Simulation summary

- Sr$_3$NiO$_5$ [P4/mmm]: r2SCAN bulk modulus 115 GPa
- MgNiBO$_4$ [Pnma]: HSE06 (remark: the magnetic order is undecided) site magnetic moment (max.) 0.87 Bohr magnetons, saturation magnetisation μ_0M_s 0.19 T, E(lowest non-FM order) − E(FM) 0.0 meV per magnetic atom
- Zn$_2$S$_3$ [C222$_1$]: r2SCAN+rVV10 magnetization M 0.00 μB per atom
- Cr$_3$Mn$_2$ [I4/mmm], (105) surface: r2SCAN+rVV10 surface formation energy 2.08 J m⁻²
- Ca$_3$WInAs$_5$ [P$\bar{1}$]: r2SCAN volume 26.5 Å^3/atom
- Nb$_2$FeCo [P2/c]: r2SCAN (remark: the magnetic order is undecided) site magnetic moment (max.) 3.09 Bohr magnetons, saturation magnetisation μ_0M_s 0.92 T, unsigned degree of spin polarisation at E$_F$ 0.00 %, E(lowest non-FM order) − E(FM) 0.0 meV per magnetic atom
- Mn2Fe3Ga [P-3m1]: r2SCAN magnetization M 0.00 μB per atom
- Ba$_3$CaGeN$_4$ [Cc]: r2SCAN computed bandgap 1.53 eV
- phosphorus pentoxide [C2/c]: GW (G0W0@r2SCAN) computed bandgap 9.16 eV; vs expt.: P2O5 (amorphous): optical gap 8.6 eV (UV absorption edge)
- Cs$_3$MgInSn$_3$ [Pmn2$_1$]: r2SCAN volume 46.3 Å^3/atom
- Ga$_3$Ge$_2$ [P$\bar{3}$m1]: r2SCAN magnetization M 0.00 μB per atom
- CaCoCrWSe$_6$ [P$\bar{1}$]: r2SCAN site magnetic moment (max.) 2.83 Bohr magnetons, saturation magnetisation μ_0M_s 0.00 T, E(lowest non-FM order) − E(FM) -12 meV per magnetic atom
- Zr$_3$BN$_5$ [P2$_1$/m]: r2SCAN magnetization M 0.00 μB per atom
- ferric oxide [C2/c]: r2SCAN linear response, Monte Carlo Curie point from linear-response theory 937 K; vs expt.: Fe2O3 (γ, spinel, Fd-3m): Curie temperature 590 °C
- Ac$_5$Ge$_8$ [Ama2]: HSE06 crystal density 7.90 g/cm³, E$_{compound}$ − E$_{competing}$ phases 23 meV per atom
- Zn3RuO5 [Pnma]: r2SCAN computed bandgap 0.44 eV
- K$_4$Ba$_4$Ti$_3$SnRu$_4$O$_{24}$ [P$\bar{4}$3m]: r2SCAN enthalpy of formation -2.27 eV per atom
- Mg$_3$Co$_4$Ge$_3$ [P4/nmm]: r2SCAN (remark: the magnetic order is undecided) site magnetic moment (max.) 2.13 Bohr magnetons, saturation magnetisation μ_0M_s 0.20 T, unsigned degree of spin polarisation at E$_F$ 15 %, E(lowest non-FM order) − E(FM) 1 meV per magnetic atom
- ScAl$_4$Bi$_4$ [Pm], no spin: r2SCAN+rVV10 crystal density 7.14 g/cm³, cohesive energy 3.43 eV per atom, density of states at the Fermi level 0.287 per eV per atom
- clinoenstatite-type magnesium metagermanate: DD-RSH-CAM with spin-orbit coupling computed excess of the smallest direct bandgap over the fundamental bandgap at the DD-RSH-CAM level 0.13 eV
- zincblende mercuric oxide: r2SCAN+rVV10 crystal density 10.28 g/cm³, cohesive energy 2.05 eV per atom, density of states at the Fermi level 0.07 per eV per atom; vs expt.: HgO (Pnma): density 11.14 g/cm³ (293 K, red form); HgO (rhombic, Pnma): cohesive energy 2.0619 eV per atom (0 K)
- NiPd$_7$Te [Amm2]: r2SCAN (remark: the magnetic order is undecided) site magnetic moment (max.) 1.33 Bohr magnetons, saturation magnetisation μ_0M_s 0.15 T, unsigned degree of spin polarisation at E$_F$ 23 %, E(lowest non-FM order) − E(FM) 1 meV per magnetic atom
- ZrNb$_2$O$_5$ [P2$_1$/c]: r2SCAN magnetization M 0.00 μB per atom
- Ag2GaBO4 [P-1]: r2SCAN volume 11.4 Å^3/atom
- Mn$_2$CoSi$_3$ [P3]: r2SCAN crystal density 6.16 g/cm³, E$_{compound}$ − E$_{competing}$ phases 35 meV per atom, cohesive energy 4.56 eV per atom, density of states at the Fermi level 0.36 per eV per atom
- Li$_2$Tc$_4$O$_9$ [P$\bar{3}$c1]: r2SCAN site magnetic moment (max.) 1.51 Bohr magnetons, saturation magnetisation μ_0M_s 0.00 T, E(lowest non-FM order) − E(FM) -192 meV per magnetic atom
- 3R-molybdenum disulfide [R3m]: r2SCAN+D4 magnetization M 0.00 μB per atom
- HfNbSi$_2$ [Pmma]: r2SCAN volume 16.1 Å^3/atom
- LiLa$_2$MnO$_6$ [R$\bar{3}$]: r2SCAN+U enthalpy of formation -2.85 eV per atom
- Zn2SeS [Pna21]: r2SCAN+rVV10 shear modulus G 32 GPa, Young's modulus E 84 GPa
- SnGeSi2 [P-1]: r2SCAN crystal density 4.22 g/cm³, E$_{compound}$ − E$_{competing}$ phases 54 meV per atom, cohesive energy 4.06 eV per atom, density of states at the Fermi level 0.12 per eV per atom
- Ga(CO$_3$)F [Pnnm]: r2SCAN+rVV10 magnetization M 0.00 μB per atom